1. an O vacancy with added Cl near the interface of SiO2 on Si3N4, 0.2 Å into the amorphous Si3N4 from interface 1: TASK (remark: one site in one model; shallow levels aren't counted; the defect moves or rebonds away from this site) stable charge state at the a-Si<sub>3</sub>N<sub>4</sub> VBM 1 e, charge state of lowest formation energy at the conduction band minimum of amorphous Si<sub>3</sub>N<sub>4</sub> -1 e